Simulation summary

As2Se3 (No. 12), Sb at the Se position (SbSe), Wyckoff letter i, multiplicity 4, bonded to 3 As, mean bond length 2.58 Å
functional: DD-RSH-CAM
remark: this charge state isn't settled
nearest-neighbour distance d_NN of Sb (neighbour: Se), charge +3: 2.60 Å
off-center displacement of Sb (charge state +3): 1.77 Å
nearest-neighbour distance d_NN of Sb (neighbour: Se), charge +2: 2.55 Å
off-center displacement of Sb (charge state +2): 0.76 Å
nearest-neighbour distance d_NN of Sb (neighbour: Se), charge +1: 2.57 Å
off-center displacement of Sb (charge state +1): 0.83 Å